PBEsol on HSE06 geometries gives Ti on Al's site in wurtzite AlN [P63mc] (charge -1, spin 1, about C3v symmetry, nucleus: Ti with 4 N at 2.07 to 2.22 Å, part of the defect and with the most spin) (remark: transition-metal guests' couplings missed their lab check; much of the isotropic part may be the PAW potential's error; the orbital term is left out, and may be large) an A_iso(⁴⁷Ti) of 22.9 MHz.
HSE06 predicts that La on Zr's site next to Ti on Zr's site in monoclinic ZrO2 [P21/c] (charge 0, spin 1/2, about C1 symmetry, nucleus: Ti with 6 O at 1.85 to 2.14 Å, part of the defect, 2.89 Å from the atom with the most spin) (remark: transition-metal guests' couplings missed their lab check; a lower, rearranged state exists) has an A_iso(⁴⁷Ti) of 1.69 MHz and an axial component of the ⁴⁷Ti hyperfine tensor, (A∥ − a_iso)/2 of -0.14 MHz.
HSE06 predicts that substitutional rhodium on the titanium site in tetragonal strontium titanium trioxide (charge +1, spin 1, about C1 symmetry, nucleus: Ti with 6 O at 1.85 to 2.14 Å, 3.99 Å from the atom with the most spin, mean of 2 alike) (remark: hardly checked against measurements for such a metal; some of the distortion may be the host's own) has an A_iso(⁴⁷Ti) of 0.55 MHz and an axial component of the ⁴⁷Ti hyperfine tensor, (A∥ − a_iso)/2 of -0.02 MHz.
DD-PBE0 on HSE06 geometries gives vanadium (V, which isn't a vacancy) on Ti's site in rutile TiO2 [P42/mnm] (charge -1, spin 1, about D2h symmetry, nucleus: Ti with 6 O at 1.93 to 2.00 Å, 3.57 Å from the atom with the most spin, mean of 4 alike) (remark: hardly checked against measurements for such a metal) an A_iso(⁴⁷Ti) of -0.42 MHz and an axial component of the ⁴⁷Ti hyperfine tensor, (A∥ − a_iso)/2 of -0.17 MHz.
DD-PBE0 on HSE06 geometries predicts that substitutional indium on the hafnium site neighboring substitutional titanium on the hafnium site in monoclinic hafnium(IV) oxide (charge 0, spin 1/2, about C1 symmetry, nucleus: Ti with 7 O at 1.89 to 2.27 Å, part of the defect, 2.05 Å from the atom with the most spin) (remark: transition-metal guests' couplings missed their lab check; a lower, rearranged state exists; much of the isotropic part may be the PAW potential's error; the orbital term is left out, and may be large) has an A_iso(⁴⁷Ti) of 3.41 MHz.
PBEsol on HSE06 geometries gives substitutional sulfur on the carbon site neighboring substitutional titanium on the silicon site in 4H-carborundum (4H polytype, charge +1, spin 1/2, on the quasi-cubic site of C and the quasi-cubic site of Si, about Cs symmetry, nucleus: Ti with 4 C at 1.97 to 2.40 Å, 1 S at 2.39 Å and 1 Si at 2.64 Å, part of the defect and with the most spin) (remark: transition-metal guests' couplings missed their lab check; not fully relaxed; much of the isotropic part may be the PAW potential's error; the orbital term is left out, and may be large) an A_iso(⁴⁷Ti) of 21.6 MHz.
r²SCAN on HSE06 geometries predicts that substitutional lanthanum on the hafnium site neighboring substitutional titanium on the hafnium site in zircon-type hafnium(IV) silicate (charge +1, spin 1, about C1 symmetry, nucleus: Ti with 7 O at 1.91 to 2.10 Å, part of the defect, 3.03 Å from the atom with the most spin) (remark: transition-metal guests' couplings missed their lab check; in a test radical the isotropic part was over 25% off the all-electron value) has an A_iso(⁴⁷Ti) of 0.15 MHz and an axial component of the ⁴⁷Ti hyperfine tensor, (A∥ − a_iso)/2 of 0.02 MHz.
DD-PBE0 on HSE06 geometries predicts that interstitial Ti in zinc-blende GaAs [F-43m] (charge +1, spin 3/2, about Td symmetry, nucleus: Ti with 4 Ga at 2.63 Å and 6 As at 2.85 Å, part of the defect and with the most spin) (remark: transition-metal guests' couplings missed their lab check; much of the isotropic part may be the PAW potential's error; the orbital term is left out, and may be large) has an A_iso(⁴⁷Ti) of 17.0 MHz.